Simulation summary

| Formula | Space group | System | Method | Remark | Result |
|---|---|---|---|---|---|
| the gas-phase reaction Ni(vtms)(CO)3 → Ni(CO)3 + SiMe3(vinyl) | - | vtms: vinyltrimethylsilane | r2SCAN-D4//PBE0-D3(BJ) | this method missed its lab check | bond dissociation enthalpy at 298 K 96.0 kJ/mol |
| GaAs | F-43m | under a constant hydrostatic pressure of 8 GPa, in tension along [100], other stresses relaxed, stress and strain counted from the hydrostatic state | DFT-r2SCAN | - | true tensile stress (at 15% tensile strain) 16.5 GPa; true tensile stress (at 17.5% tensile strain) 19.2 GPa; true tensile stress (at 20% tensile strain) 21.6 GPa; true tensile stress (at 22.5% tensile strain) 23.5 GPa; true tensile stress (at 25% tensile strain) 24.8 GPa |
| an adlayer of NH3 on Si-terminated HfSi(210) (axes b < c < a) | - | 1.07 nm² cell | harmonic free energies on optB88-vdW//rev-vdW-DF2 | not checked against measurements; rough, and ignores reactions | equilibrium coverage (200 °C, under 10 Pa of NH3) 1.9 per nm²; equilibrium coverage (300 °C, under 10 Pa of NH3) 0.0 per nm²; equilibrium coverage (400 °C, under 10 Pa of NH3) 0.0 per nm² |
| first intermediate in the aqueous cleavage of the P-O bond of PO(OH)2-OPO(OH)2 (a cluster model of phosphosilicate glass) by HF2⁻ | - | 3 further explicit waters, etchant at 1 mol/L, associative path; at this point: adduct | B3LYP-D4/C-PCM | - | P-O distance (bond to the leaving group) 1.801 Å; P-F distance (new bond) 1.701 Å; angle between the new bond and the bond to the leaving group 170 degrees |
| beta-Si3N4 | P63/m | interstitial C, charge -2, on the N site with 3 Si at 1.73 to 1.74 Å, atom: N with 1 C at 1.50 Å and 3 Si at 1.76 to 2.05 Å, part of the defect | HSE06 ΔSCF on r2SCAN geometries | such values missed their lab check | core-level N 1s binding-energy shift (relative to the mean over N's sites in the perfect crystal) -2.33 eV |
| single zinc adatom on suspended monolayer MoSe₂ (1H polytype) without defects | - | - | HSE06+rVV10 on r2SCAN+rVV10 geometries | not checked against measurements | barrier to pass through the sheet from where it lands 3.29 eV |
| a-SiO₂ (4.1 OH/nm²) | - | (cyclopentadienyl)tris(dimethylamido)hafnium adsorbed on a full inhibitor layer of HCOOH (bound by HCOOH + OH* → CHO2* + H2O; 4.1 per nm²), less one molecule per cell,, 1.45 nm² periodic slab model | rev-vdW-DF2//r2SCAN+rVV10 | not checked against measurements; one patch of a glass that a learned potential made; the slab has a lower form | molecular adsorption energy (negative if bound) -0.90 eV |
| gas-phase ion-pair formation e⁻ + GaMe3(PH3) → GaMe2(PH3)⁺ + CH3⁻ + e⁻ | - | - | ωB97M-V//ωB97X-D3(BJ) | not checked against measurements | thermochemical threshold energy at 0 K 8.39 eV |
| gaseous WH2F⁺ | - | triplet, cation of: fluorodihydridotungsten | r2SCAN-D4//ωB97X-D3(BJ) | the singlet is spin-contaminated, so the true gap is probably about twice this | electronic energy of the singlet relative to the triplet 0.31 eV |
| amorphous phase of In-Ga-Zn-O with 5:1:6 cation stoichiometry | - | In atom (neighbours O at 2.05, 2.08 and 2.10 Å; H at 2.24 Å; nearest metal In at 2.97 Å; 2.11 Å from the defect) at an O vacancy holding one H (charge 0; as H on metal; the missing O was bonded to 2 In and 2 Zn; nearest metals Zn at 1.9 Å, Zn at 2.1 Å, In at 2.1 Å, In at 2.3 Å and In at 3.7 Å) | DFT-r2SCAN | a learned potential made the glass; this form is never the stable one in HSE06 | net s spin on the atom (in its PAW sphere) 0.037 electrons; net p spin on the atom (in its PAW sphere) 0.051 electrons; net d spin on the atom (in its PAW sphere) 0.007 electrons |
| ordered Ga₀.₁₂₅Al₀.₈₇₅N | #8 | Fe(Al), ordered compound, not a random alloy, Wyckoff site 2a, 4 × N at d_avg = 1.90 Å, Δμi = 0 for every element i (relative to the pure element) | DFT-HSE06 | a hybrid suits this metal reservoir poorly; not checked against measurements | formation energy with Fermi level in mid gap 3.01 eV; most stable charge with Fermi level in mid gap 0.00 e; formation energy with Fermi level at valence band top (charge +1) 2.67 eV; formation energy with Fermi level at valence band top (charge 0) 3.01 eV; formation energy with Fermi level at valence band top (charge -1) 6.26 eV |
| wurtzite Al0.67Sc0.33N with Hf on 2.08% of the cation sites and C on 2.08% of the anion sites | - | stress-free, one quasi-random Al31Sc16HfCN47 cell, single domain | DFT (LDA) | the same calculation in r2SCAN+rVV10 missed its lab check | piezoelectric constant d33 40.4 pm/V; piezoelectric constant d31 -13.9 pm/V; piezoelectric constant d15 -2.1 pm/V; piezoelectric constant d33,f of a clamped film (along c) 17.99 pm/V |
| WSi₂ | #139 | unsupported nanowire of diameter 0.63 nm with its axis along [001], made, 18 atoms per unit cell, composition W₆Si₁₂, T = 300 K, transport along the wire axis | PBEsol + non-self-consistent spin-orbit coupling on rescaled r2SCAN geometries | not checked against measurements | ballistic conductance (Fermi level shifted by -0.2 eV) 2.71 G₀; ballistic conductance (Fermi level shifted by -0.1 eV) 2.66 G₀; ballistic conductance (Fermi level shifted by +0.1 eV) 1.80 G₀; ballistic conductance (Fermi level shifted by +0.2 eV) 1.99 G₀ |
| amorphous quaternary In-Ga-Zn-O oxide, In:Ga:Zn = 2:1:3 by atom count | - | - | DD-RSH-CAM (Thomas-Fermi range) | a learned potential made the glass; this method's gaps are too wide, to judge by measurements; larger cells give narrower gaps | calculated gap with tail states 3.80 eV |
| Al6 cluster adsorbed on Si(111) with 1 ML H (H to top Si atom ratio of 1:1) | - | most stable isomer lying flat on the surface | r2SCAN+rVV10 | a lower flat form between the capping groups may have been missed; the flat form may be barely stable, or a saddle | shortest Al-Al distance within the cluster 2.56 Å; shortest distance to a surface H atom 2.20 Å; net Bader charge on the cluster 0.28 e; net Hirshfeld spin moment on the cluster 0.0 μB; adhesion energy against the free cluster frozen in this shape (positive if bound) 0.70 eV |
| amorphous AlN | - | reaction Al-N + H2 → Al-H + H-N of one molecule with one Al-N bond, at one 1.79 Å bond picked for a low product, with the attacked Al bonded to 4 N, and the leaving N to 3 Al at angles of 107° and 136° to the bond | r2SCAN on r2SCAN+rVV10 geometries | barely checked against measurements; a learned potential made the glass; probably about 0.2 eV too low, to judge by coupled cluster on molecules; the search is unsure in glasses with a metal; the attacked bond doesn't fully break | transition-state energy (relative to the free gas and the empty glass) 1.79 eV; activation barrier (from the molecule's lowest state beside the bond) 0.45 eV |
| aqueous conversion of [CdF(H2O)5]⁺ (octahedral, singlet) to [CdF(H2O)6]⁺ (pentagonal bipyramidal, singlet) | - | balanced with H2O(l) | r2SCAN-D4/SMD//B3LYP-D4 with no outer waters | not checked against measurements | standard Gibbs energy change at 25 °C 17.2 kJ/mol |
| the gas-phase abstraction SiH(N(CH3)2)3 + OH → Si(N(CH3)2)3 + H2O | - | - | PW6B95-D3(BJ)//ωB97X-D3(BJ) | - | reaction enthalpy at 298 K -99.6 kJ/mol |
| zinc blende GaN with Ge on 18.8% of the cation sites and compensating vacancies on 6.25% of the cation sites | - | stress-free, one quasi-random Ga36Ge9N48 cell | DFT-r2SCAN | not checked against measurements | lattice constant a 4.485 Å |
| bare Ru(0001) | - | reaction Ru(tmm)(CO)3 → C7H5O3Ru* + H* (by C-H scission; Ru(tmm)(CO)3 = tricarbonyl(trimethylenemethane)ruthenium) at a full inhibitor layer of acetic acid (bound by AcOH → C2H3O2* + ½ H2; 7.6 per nm²), 1.57 nm² cell | optB88-vdW//r2SCAN+rVV10 | not checked against measurements; from a constrained structure, not a true saddle; the inhibitors move aside, over an unknown barrier | transition-state energy (relative to the separated reactants) 5.22 eV; activation barrier (from the adsorbed state) 5.70 eV; shift of the transition-state energy by the inhibitor (inhibited less uninhibited surface, each at its best site) 7.94 eV |
| amorphous InGaZnO₄ quenched at 3 K/ps | - | O atom (bonded to 1 In and 3 Zn; 3.27 Å from the defect) at an O vacancy holding one H (charge -1; as H on metal; the missing O was bonded to 1 In, 1 Ga and 1 Zn; nearest metals In at 1.7 Å, Ga at 1.8 Å, Zn at 2.1 Å, Zn at 2.8 Å and Ga at 3.1 Å) | HSE06 on r2SCAN geometries | such values missed their lab check; a learned potential made the glass; metals trap two of the electrons, and in HSE06 such forms are almost never as stable as charge +1 | quadrupole coupling C_Q of ¹⁷O 2.93 MHz |
| Cu | #225 | Pᵢ | DFT-r2SCAN | a host atom left its site as it relaxed | relaxation volume (216-site supercell) 22.5 Å³; distance from the defect atom to the nearest Cu atom 2.06 Å; Bader charge of the P defect atom -0.44 e |
| wurtzite Al0.67Sc0.33N with Lu on 4.17% of the cation sites | - | stress-free, one quasi-random Al30Sc16Lu2N48 cell | DFT-PBEsol | the same calculation in HSE06 missed its lab check | calculated band gap (counting any defect levels) 3.18 eV |
| Mo(110) with adsorbed SiI(CH₃)₃ | - | - | detailed balance with unit sticking on optB88-vdW//rev-vdW-DF2 | the same calculation in rev-vdW-DF2 missed its lab check on binding energies | log10 of the desorption rate constant in s⁻¹ (200 °C) 4.3; log10 of the desorption rate constant in s⁻¹ (300 °C) 6.3; log10 of the desorption rate constant in s⁻¹ (400 °C) 7.7 |
| amorphous InGaO_x (In/Ga = 2/1) | - | O atom (neighbours Ga at 1.87 Å (which has 5 O), Ga at 1.99 Å (5 O), In at 2.08 Å (6 O); 2.54 Å from the defect) at interstitial H (charge -1; as H on metal; nearest metals In at 1.9 Å, In at 1.9 Å, Ga at 2.5 Å, Ga at 2.6 Å and In at 3.2 Å) | LAK on r2SCAN geometries | such values missed their lab check; a learned potential made the glass; usually not the lowest form at this charge; includes a lasting rearrangement of the glass | quadrupole coupling C_Q of ¹⁷O 4.77 MHz; field-gradient asymmetry η 0.53 |
| gas-phase formation of Ga(SiH₃)(CH₃)₂ and SiH₃CH₃ from Ga(CH₃)₃ and Si₂H₆ by silylation | - | - | transition-state theory with Eckart tunneling on CCSD(T)//ωB97X-D3(BJ) | not checked against measurements; its basis overbinds saddles with such heavy atoms, so the barrier is probably too low | log10 of the rate constant in cm³ molecule⁻¹ s⁻¹ (100 °C, high-pressure limit) -35.0; log10 of the rate constant in cm³ molecule⁻¹ s⁻¹ (200 °C, high-pressure limit) -30.7; log10 of the rate constant in cm³ molecule⁻¹ s⁻¹ (300 °C, high-pressure limit) -27.8; log10 of the rate constant in cm³ molecule⁻¹ s⁻¹ (400 °C, high-pressure limit) -25.8 |
| surface reaction Ir(CH₂CHCH)(CO)₃_ads → Ir(CO)₃_ads + CH₂CHCH_ads at the Al/Ir-terminated (110) surface of IrAl | - | - | harmonic transition-state theory on r2SCAN+rVV10//rev-vdW-DF2 | the same calculation in rev-vdW-DF2 missed its lab check on barriers | log10 of the forward rate constant in s⁻¹ (200 °C) 8.1; log10 of the forward rate constant in s⁻¹ (300 °C) 8.8; log10 of the forward rate constant in s⁻¹ (400 °C) 9.2; log10 of the backward rate constant in s⁻¹ (300 °C, per site at unit coverages) 5.6 |
| amorphous InZnO_x (In/Zn = 1/2) | - | In atom (bonded to 6 O; 3.69 Å from the defect) at an O vacancy holding two H (charge +2; as one H on metal and a hydroxyl; the missing O was bonded to 2 In and 2 Zn; nearest metals Zn at 1.9 Å, In at 2.0 Å, In at 2.3 Å, Zn at 3.0 Å and Zn at 3.5 Å) | DFT-r2SCAN | not checked against measurements; a learned potential made the glass; without the cell's charged background, about 0.2 eV higher per unit of positive charge; with the core hole its sign may differ | initial-state In 1s binding-energy shift (relative to its element's mean in the defect-free film) -0.07 eV; initial-state In 1s binding-energy shift (relative to the same atom without the defect) -0.02 eV |
| the aqueous reaction H2O + Si(SiH3)2(OSiH3)2 → Si(OH)(SiH3)(OSiH3)2 + SiH4 | - | undissociated molecules at 1 mol/L in pure water, no explicit solvent | ωB97M-V/SMD//B3LYP-D4 | checked against only a few measurements | Gibbs energy of reaction at 25 °C -128.6 kJ/mol; electronic energy of reaction -114.3 kJ/mol |
| beta-SiC | - | Sn(C), charge state q = 0 | DFT-PBEsol | - | distance from Sn to Si (the 4 nearest Si) 2.28 Å; stretching force constant between Sn and Si (the 4 nearest Si) 17.0 eV/Å² |
| the reaction Cu(hfac)(vtms)* → Cu(vtms)* + hfac* on Al-terminated θ-CuAl2(001) precovered with 21.9 Cu per nm² | - | 1.83 nm² cell, hfac: hexafluoroacetylacetonate, vtms: vinyltrimethylsilane, SiC5H12 | RPBE//rev-vdW-DF2 | the saddle has no imaginary mode on a rigid slab; the surface itself rearranges; counts from the reactant's rearranged layer; the layer is metastable; it binds differently on the clean surface; the top lies below the separated reactants or products | energy of the transition state less that on the clean surface, both relative to the gas 1.34 eV |
| gas-phase reaction Al(CH3CH(CH3)O)(N(CH3)2)2 → Al(CH3CH(CH3)O)(N(CH3)2) + N(CH3)2 | - | - | optB88-vdW//PBE0-D3(BJ) | not checked against measurements | reaction enthalpy at 298 K 354.5 kJ/mol |